Simulation summary

crystal  symmetry  method  magnetic moment per atom [Bohr magnetons per atom]
As₂PdRb₂  #63  HSEsol  0.0
Li₄O₈TiV₃  #12  r2SCAN+U  0.0
KRu2Cl6  P-31m  r2SCAN meta-GGA  0.1
CaNaP  #129  r2SCAN meta-GGA  0.0
LiCuF4  Cmc21  r2SCAN meta-GGA  0.0
O₃RbTa  #12  r2SCAN meta-GGA  0.0
BO₄W  #141  DFT (PBEsol)  0.0
As₃Cu₂KLa₂  #194  r2SCAN meta-GGA  0.0
H₆LaNaRu  #216  DFT (PBE)  0.0
Ga₂Hf₂Sn  #43  r2SCAN meta-GGA  0.0
Hf₂MgN₂Se₂  #166  DFT (PBE)  0.0
Cl₆Cu₄SV  #216  r2SCAN+U  0.1